Simulation summary

NbSbSe₄ (#12)
functional: r2SCAN+rVV10
Φ_monolayer: 5.39 eV
monolayer thickness between outermost atomic centers: 3.11 angstrom
layer strain upon isolation from the bulk: -0.2 %
bulk layer spacing d: 6.03 angstrom
shortest distance between atoms in adjacent layers: 3.58 angstrom

MgBi₂ (#63)
functional: r2SCAN+rVV10
Φ_monolayer: 4.17 eV
monolayer thickness between outermost atomic centers: 6.54 angstrom
bulk layer spacing d: 8.78 angstrom
shortest distance between atoms in adjacent layers: 3.58 angstrom

CoMnS₂ (#115)
functional: r2SCAN+rVV10
Φ_monolayer: 5.25 eV
net magnetisation M of the isolated layer: 2 μB per formula unit
monolayer thickness between outermost atomic centers: 2.52 angstrom
layer strain upon isolation from the bulk: -1.5 %
bulk layer spacing d: 4.79 angstrom
shortest distance between atoms in adjacent layers: 3.65 angstrom

ZnScTe (R-3m)
functional: r2SCAN+rVV10
Φ_monolayer: 4.38 eV
monolayer thickness between outermost atomic centers: 6.03 angstrom
layer strain upon isolation from the bulk: 0.0 %
bulk layer spacing d: 9.41 angstrom
shortest distance between atoms in adjacent layers: 4.20 angstrom

UZrS4 (C2/m)
functional: r2SCAN+rVV10
Φ_monolayer: 5.33 eV
net magnetisation M of the isolated layer: 2 μB per formula unit
monolayer thickness between outermost atomic centers: 2.83 angstrom
layer strain upon isolation from the bulk: -0.2 %
bulk layer spacing d: 5.85 angstrom
shortest distance between atoms in adjacent layers: 3.74 angstrom

RhVTe4 (P2/m)
functional: r2SCAN+rVV10
Φ_monolayer: 5.12 eV
net magnetisation M of the isolated layer: 1.58 μB per formula unit
monolayer thickness between outermost atomic centers: 3.37 angstrom
bulk layer spacing d: 5.94 angstrom
shortest distance between atoms in adjacent layers: 3.63 angstrom

InSnSe (#164)
functional: r2SCAN+rVV10
Φ_monolayer: 4.68 eV
monolayer thickness between outermost atomic centers: 9.00 angstrom
layer strain upon isolation from the bulk: -0.5 %
bulk layer spacing d: 11.94 angstrom
shortest distance between atoms in adjacent layers: 3.88 angstrom

CrNbTe₄ (#10)
functional: r2SCAN+rVV10
Φ_monolayer: 4.85 eV
monolayer thickness between outermost atomic centers: 3.52 angstrom
bulk layer spacing d: 6.81 angstrom
shortest distance between atoms in adjacent layers: 3.99 angstrom

NiCr₂Te₆ (#162)
functional: r2SCAN+rVV10
Φ_monolayer: 5.26 eV
net magnetisation M of the isolated layer: 5.32 μB per formula unit
monolayer thickness between outermost atomic centers: 3.21 angstrom
layer strain upon isolation from the bulk: -5.6 %
bulk layer spacing d: 5.84 angstrom
shortest distance between atoms in adjacent layers: 3.69 angstrom

PdTiSe₄ (#10)
functional: r2SCAN+rVV10
Φ_monolayer: 5.43 eV
monolayer thickness between outermost atomic centers: 3.04 angstrom
bulk layer spacing d: 6.15 angstrom
shortest distance between atoms in adjacent layers: 3.74 angstrom

Hf₂TiTe₆ (#12)
functional: r2SCAN+rVV10
Φ_monolayer: 4.90 eV
monolayer thickness between outermost atomic centers: 3.54 angstrom
bulk layer spacing d: 6.95 angstrom
shortest distance between atoms in adjacent layers: 4.10 angstrom

MnTi₂Se₆ (#12)
functional: r2SCAN+rVV10
Φ_monolayer: 5.38 eV
net magnetisation M of the isolated layer: 3.04 μB per formula unit
monolayer thickness between outermost atomic centers: 3.08 angstrom
bulk layer spacing d: 6.08 angstrom
shortest distance between atoms in adjacent layers: 3.65 angstrom

TiSe₂ (#166)
functional: r2SCAN+rVV10
Φ_monolayer: 5.46 eV
monolayer thickness between outermost atomic centers: 3.04 angstrom
layer strain upon isolation from the bulk: 0.0 %
bulk layer spacing d: 6.69 angstrom
shortest distance between atoms in adjacent layers: 3.65 angstrom